First-principles data

DFT-r2SCAN run on A15 Nb3Te, (111) face, 3 Nb termination above Te finished: WF = 3.55 eV
DFT-HSE06 run on Cs2PSe5 (P-1, no. 2), (001) face, Se termination above Cs, from the bulk band edges finished: electron affinity = 2.39 eV
DFT-HSE06 run on AsBePSi (Cc, no. 9), substitutional carbon on the phosphorus site finished: transition level ε(0/-) measured from the VBM = 0.05 eV, transition level ε(0/-) measured down from the CBM = 1.66 eV
DFT-r2SCAN run on InLaO6W (P-31c, no. 163), (10-10) face, In (out of InW) termination above 2 O, 2 O, W (out of InW) and 2 O finished: height of occupied surface states above the valence-band maximum (VBM) = 0.18 eV, bulk CBM minus lowest unoccupied surface-state energy = 0.55 eV, scalar surface stress ½ Tr f (positive if tensile) = 0.0 N/m
DFT-HSE06 run on CaO5Ti2 (Pbam, no. 55), substitutional lithium on the calcium site (remark: further charges may be stable) finished: transition level ε(3+/-) measured from the VBM = 1.05 eV, transition level ε(3+/-) measured down from the CBM = 3.24 eV
DD-RSH-CAM run on CuAu-type As2GaIn, arsenic-on-indium antisite defect (remark: further charges may be stable) finished: transition level ε(2+/+) measured from the VBM = 0.42 eV, transition level ε(2+/+) measured down from the CBM = 0.38 eV, transition level ε(+/0) measured from the VBM = 0.75 eV, transition level ε(+/0) measured down from the CBM = 0.05 eV
DFT-HSE06 run on Mo0.256W0.744S2 (R3m), random alloy finished: Ec(k ≈ (0.18, 0.18, 0)) − E_VBM = 1.57 eV
r2SCAN+rVV10 run on C20H12FeN8Pt (P-1) finished: E_exf per unit area = 35.0 meV/Å², energy cost per atom of exfoliating a layer = 42 meV per atom, monolayer E_vac − E_VBM = 3.30 eV, single-layer electron affinity = 1.92 eV